Calculated properties

Mo3Co3Al2 (space group R32) by MACE-MPA-0 (machine-learned potential) => elastic constant C44 57.11 GPa, Poisson's ratio (Voigt–Reuss–Hill average) 0.384, speed of sound (longitudinal, polycrystalline) 5.880 km/s, polycrystalline transverse sound velocity 2.555 km/s, θD from elastic constants 363.0 K
InBiSe2 (space group R3m), +0.5% [1-100] uniaxial strain by LDA (remark: doubtful: the k-points may have missed a band edge, or a crossing of bands) => hole conductivity effective mass (directional harmonic mean) 0.123 m_e